transition-state theory on optB88-vdW//r²SCAN+rVV10 gives Si2Cl6 adsorbed on a full inhibitor layer of (dimethylamino)trimethylsilane (bound by SiMe3(NMe2) + H* → SiC3H9* + C2H7N; 2.8 per nm²), less one molecule per cell, on a-SiO2 with an OH site density of 4.1 sites/nm² (1.45 nm² cell, gas at 10 Pa) (remark: not checked against measurements; one patch of a glass that a learned potential made; the slab has a lower form; with estimated vibrations) a log₁₀ of the equilibrium fractional surface coverage of the undissociated molecule at 400 °C, reactions excluded of -7.8.